Crystal; Space group; System; Theory; Calculated bandgap [eV]
Al1 B1 P2; P3m1, no. 156; -1% biaxial strain in the (11-20) plane; GGA-PBEsol; 0.17